DFT results

formula  symmetry  theory  result
Th3P4-type La3Se4  -  r²SCAN+rVV10  Bader partial charge averaged over La sites 1.72 e; Bader partial charge averaged over Se sites -1.29 e
Cu4AuZn5  P4/mmm  DFT (r2SCAN)  Bader partial charge averaged over Cu sites -0.17 e; Bader partial charge averaged over Au sites -0.60 e; Bader partial charge averaged over Zn sites 0.25 e